Crystal & Space group & Case & Method & Remark & Result \\
\hline
surface-hydroxylated (0001) α-Al2O3 (areal density of bridging OH = 15.3 nm⁻²) & - & O atom (in C4H10AlO2; bonded to C and Al; one of 2 alike) of the adsorbed product of the step O-AlMe(OiPr)* + H2O2 → O-Al(OMe)(OiPr)* + H2O (earlier: AlMe2(OiPr) monomer binds at O-H and loses Me as CH4), adsorbed at a surface density of 0.73 × 10¹⁴ per cm² & HSE06 ΔSCF on r²SCAN+rVV10 geometries & its lab check passed, but had no case like this; the product may have lower forms & core-level O 1s binding energy (from the vacuum level of the adsorbate-free surface, calibrated to one measured line) 534.96 eV; core-level O 1s binding-energy shift (relative to the substrate's own line) 0.80 eV \\
a-In-Zn-O (cation ratio In:Zn = 5:1) & - & O atom (bonded to 3 In at 2.06 to 2.22 Å), melt-quench model no. 7, without defects & r²SCAN with semicore states & such values missed their lab check; a learned potential made the glass & quadrupole coupling C_Q of ¹⁷O 4.38 MHz \\
amorphous Si3N4 bearing NH2 and NH, reconstructed and then loaded with 3.4 HF per square nanometre & - & recoil ejection of SiF(NH2) from the surface, entire SiF(NH2) fragment knocked perpendicularly away from the surface, initially held by 2 Si–N bonds with its Si atom 2.02 Å lower than the highest atom, lateral cell area 1.16 nm², 0 K & r²SCAN & a learned potential made the glass; on a coarse k-mesh that may miss the band edges & calculated band gap of the slab (before the kick) 4.44 eV \\
silanol-terminated SiO2(101) in the α-cristobalite structure, α_OH = 4.9 OH/nm² (single silanols only) & - & reaction O-H* + Mn(iPr-amd)2 → O-Mn(iPr-amd)* + HiPr-amd (first ligand exchange; iPr-amd = N,N'-diisopropylacetamidinato), surface cell area 1.63 nm² & HSE06-D3(BJ)//r²SCAN+rVV10 & not checked against measurements & adsorption energy before reaction (negative if bound) -1.35 eV \\
untwisted (0°) GaSe bilayer with AbbA BccB interlayer registry & - & compressed along the stacking direction at 1 GPa, stacking written bottom first, anions in caps & HSE06-D3(BJ) on r²SCAN+rVV10 geometries & not checked against measurements & electrostatic potential step (vacuum above minus below) -23.2 mV \\
GaAs & - & Os replacing Ga (OsGa), charge 0, spin 1/2, about C3v symmetry, nucleus: Ga with 4 As at 2.45 to 2.46 Å, 4.09 Å from the atom with the most spin, mean of 3 alike & PBEsol on HSE06 geometries & sensitive to the k-mesh; the isotropic part lacks core polarization & isotropic ⁶⁹Ga hyperfine coupling a 256 MHz; axial ⁶⁹Ga hyperfine coupling b (A∥ = a + 2b) 6.39 MHz \\
P incorporated in place of trivalent Ge (bonded to three Ge) near the interface of the HfO2/Ge(001) stack & - & 0.6 Å inside the Ge from interface 2, where its bottom (001) surface meets HfO2 & HISS & one site in one model; includes a wider rearrangement of the stack; not checked against measurements & passivation reaction energy (negative if exothermic) exchanging atoms with black P and Ge (Fermi level at mid-gap of Ge) -0.81 eV \\
CH3OH(ads) on Ir(211) (1.6 CH3C5H4/nm² preadsorbed) & - & 1.82 nm² surface supercell & rev-vdW-DF2 & - & shortest bond from adsorbate O to surface Ir 2.27 Å; C-H bond length within the adsorbate 1.10 Å; C-O bond length within the adsorbate 1.45 Å; O-H bond length within the adsorbate 0.99 Å \\
amorphous In-Ga oxide (In:Ga = 2:1) & - & Ga atom (bonded to 4 O; 3.91 Å from the defect) at interstitial H (charge -1; as H on metal; nearest metals In at 1.8 Å, In at 2.0 Å, In at 2.1 Å, Ga at 3.2 Å and In at 3.5 Å) & r²SCAN & not checked against measurements; a learned potential made the glass; usually not the lowest form at this charge; without the cell's charged background, about 0.2 eV higher per unit of positive charge; with the core hole its sign may differ & initial-state Ga 1s binding-energy shift (relative to its element's mean in the defect-free film) 0.08 eV; initial-state Ga 1s binding-energy shift (relative to the same atom without the defect) 0.05 eV \\
BN & F-43m & Mg on B's site next to interstitial H, charge +1, spin 1/2, about Cs symmetry, nucleus: N with 4 B at 1.55 to 1.57 Å, 2.36 Å from the atom with the most spin, mean of 2 alike & DD-PBE0 on HSE06 geometries & probably depends on the cell's size & isotropic ¹⁴N hyperfine coupling a 3.43 MHz; axial ¹⁴N hyperfine coupling b (A∥ = a + 2b) 3.90 MHz; quadrupole coupling eQVzz/h of ¹⁴N 0.47 MHz; net spin on the atom (in its Voronoi cell) 0.060 electrons \\
reaction Ru(acac)3* → Ru(CH3C(O)CHC(CH2)O)(acac)2* + H* on Ru(0001) precovered with 3.1 C2H5 per nm² & - & 1.59 nm² cell, acac: acetylacetonate & RPBE//rev-vdW-DF2 & the reactant is unbound in this method, so this means little & activation barrier from the adsorbed reactant 0.63 eV \\
wet-etch step in which H3PO4 and H3O⁺ in water jointly break the Si-O bond of the SiO2 cluster model SiF3-OSi(OH)3 & - & 3 additional explicit water molecules, 1 M preassociated etchant, associative pathway & PBE0-D3(BJ)/SMD//B3LYP-D4 & this method missed its lab check & Gibbs energy of the reactant complex relative to the separated reactants (25 °C) 25.9 kJ/mol; Gibbs energy of the first intermediate relative to the separated reactants (adduct, 25 °C) 24.0 kJ/mol; Gibbs energy of the second transition state relative to the separated reactants (Si-O forms, 25 °C) 47.8 kJ/mol; Gibbs energy of the third intermediate relative to the separated reactants (adduct, 25 °C) 56.5 kJ/mol; Gibbs energy of the fourth transition state relative to the separated reactants (Si-O breaks, 25 °C) 61.5 kJ/mol \\